Calculated properties

Task: estimate the HSE06 result for Li3TlF6 [#159].
Answer: calculated minimum direct band gap 5.21 eV

Task: estimate the HSE06+D3 result for chalcopyrite ZnSiSb2.
Answer: calculated minimum direct band gap 1.40 eV and density 5.32 g/cm^3